Computed values

## Ge₃P₄ in P4̄3m
LDA results
polycrystalline longitudinal elastic wave velocity vl: 5.408 km/s
transverse wave speed cT in a polycrystalline solid: 3.284 km/s
elastic-constant Debye temperature TD: 401.0 K